* CaMnCl6 [C2, no. 5], V(Cl)^{0} defect (site 2 of 3), 32-atom cell: r2SCAN+rVV10 calculated max. energy gap near EF 0.716 eV, calculated ε(lowest unoccupied) − ε(highest occupied) 0.716 eV
* CuIn2Se3Cl [P1, no. 1], Pb(In) defect (site 1 of 2), 1 in 10: DFT (r2SCAN) calculated max. energy gap near EF 0.953 eV, calculated ε(lowest unoccupied) − ε(highest occupied) 0.000 eV
* Zr4CuAs [P4/mcc, no. 124], Li(Cu) defect, 1 in 4: DFT (r2SCAN) length of lattice vector a 6.562 Å, cell parameter along the c axis 5.478 Å, average of the 10 shortest interatomic distances from the doping site 2.844 Å, volumetric strain based on volume per atom 0.662 %
* Co2NiAg [I4/mmm, no. 139], Pb(Ag) defect, 1 in 9: DFT (r2SCAN) density of states N(E) averaged over approximately EF ± 0.4 eV 0.873 states/eV per atom, spin polarization P close to the Fermi level -67.16 %, max. atomic spin moment ms 2.048 Bohr magnetons